{"formula": "ZrSn2PtS8", "sg": "P3m1", "case": "+2% uniaxial strain along [1-100]", "xc": "r²SCAN+rVV10", "a-axis lattice constant [Å]": 3.683, "unit-cell edge length c [Å]": 22.77, "mass per unit volume [g/cm3]": 4.902, "⟨dNN⟩ [Å]": 2.523, "shortest bond length from S to its first coordination sphere [Å]": 2.410, "first-shell S bond distance (max.) [Å]": 2.592}
{"formula": "Pd3Se", "sg": "Cmcm", "xc": "PBEsol", "a-axis lattice constant [Å]": 7.715, "cell parameter along the b axis [Å]": 5.625, "unit-cell edge length c [Å]": 5.855, "mass per unit volume [g/cm3]": 10.41, "⟨dNN⟩ [Å]": 2.428}